DFT results

At the r2SCAN+U level, LiNiAsO4 (P4122, No. 91) shows a shear modulus of 80 GPa and a Young's modulus of 201 GPa.
At the r²SCAN level, LaPd4Au7Hg (Imm2, No. 44) shows a shear modulus of 31 GPa and a Young's modulus of 85 GPa.
According to r2SCAN+rVV10, CaO2 (P3121) has a shear modulus of 45 GPa and a Young's modulus of 118 GPa.
At the r²SCAN level, Al4Zr3O12 (P4/nbm, No. 125) shows a shear modulus of 86 GPa and a Young's modulus of 223 GPa.
At the r²SCAN level, ScVCoB6 (Pbam, No. 55) shows a shear modulus of 213 GPa and a Young's modulus of 501 GPa.
At the r²SCAN level, LuScIr2 (Fm-3m, No. 225) shows a shear modulus of 54 GPa and a Young's modulus of 147 GPa.
According to r²SCAN, Mg2AlF7 (C2/m, No. 12) has a shear modulus of 28 GPa and a Young's modulus of 73 GPa.
At the r²SCAN level, ZrRhIn (P-62m, No. 189) shows a shear modulus of 29 GPa and a Young's modulus of 80 GPa.
At the r²SCAN level, La4SbO3SeF (P2) shows a shear modulus of 33 GPa and a Young's modulus of 87 GPa.
At the r2SCAN+U level, Cs2Cu2W3O12 (P212121, No. 19) shows a shear modulus of 18 GPa and a Young's modulus of 46 GPa.
At the r²SCAN level, TiMoN2 (P63/mmc) shows a shear modulus of 138 GPa and a Young's modulus of 363 GPa.
At the r²SCAN level, molybdenum difluoride dioxide (R3c, No. 161) shows a shear modulus of 9 GPa and a Young's modulus of 19 GPa.